Simulation summary

When a C atom (in C8H21HfN2O2; bonded to 3 H and N; one of 2 alike) of the adsorbed product of the step O-Hf(NEtMe)3* + glycol → O-Hf(NEtMe)2(OCH2CH2OH)* + HNEtMe (earlier: Hf(NEtMe)4 binds at O-H and loses NEtMe as HNEtMe) on (101)-oriented α-cristobalite SiO2 with a single-silanol surface concentration of 4.9 × 10¹⁴ cm⁻² (coverage 0.61 × 10¹⁴ cm⁻²) is calculated with r2SCAN ΔSCF on r2SCAN+rVV10 geometries (remark: not checked against measurements; the product may have lower forms), the core-level C 1s binding-energy shift relative to C bonded to 3 H and N in gaseous Hf(NEtMe)4, a mean over 4 such atoms is 0.12 eV, the initial-state effect on the C 1s CLBE shift, referenced to C bonded to 3 H and N in Hf(NEtMe)4 vapor, mean over 4 such atoms is 0.47 eV and the ΔEFS(C 1s) vs. ⟨C(3 H, N)⟩ over 4 atoms in Hf(NEtMe)4(g) is -0.35 eV.

When a C atom (bonded to H and 2 C; one of 4 alike) of intact adsorbed benzotriazole on hydroxylated monoclinic HfO2(-111) surface (2.3 terminal OH/nm², 2.3 bridging OH/nm²) (coverage 0.76 × 10¹⁴ cm⁻²) is calculated with r2SCAN ΔSCF on r2SCAN+rVV10 geometries (remark: not checked against measurements), the core-level C 1s binding-energy shift (relative to C bonded to H and 2 C in gaseous benzotriazole, a mean over 4 such atoms) is -0.23 eV, the initial-state part of the C 1s shift (relative to C bonded to H and 2 C in gaseous benzotriazole, a mean over 4 such atoms) is 0.66 eV and the final-state (screening) part of the C 1s shift (relative to C bonded to H and 2 C in gaseous benzotriazole, a mean over 4 such atoms) is -0.89 eV.